Calculated properties

According to transition-state theory on optB88-vdW//r²SCAN+rVV10, the reaction OH* + Hthd → thd* + H2O (Hthd = 2,2,6,6-tetramethyl-3,5-heptanedione (enol)) on methylated amorphous SiO2 with 2.8 Si-CH3/nm² and 1.4 OH/nm² (model of SiOCH) (1.45 nm² cell, gas at 10 Pa) (remark: r2SCAN+rVV10 missed its lab check on sticking probabilities; a higher saddle may lie on the way; one patch of a glass that a learned potential made; the slab may have a lower form) has an Arrhenius activation energy referenced to the adsorbed state at 250 °C of 1.99 eV, a log10 of the rate constant from the adsorbed state in s⁻¹ at 250 °C of -7.4 and a log10 of the reactive sticking probability at 250 °C of -14.3.